Formula; Space group; Case; Theory; Calculated lowest direct bandgap [eV]
monoclinic Bi2NF3; No. 5; spin-restricted; r²SCAN+rVV10; 2.17
cubic Cs2SnBr6; -; -; HSE; 2.20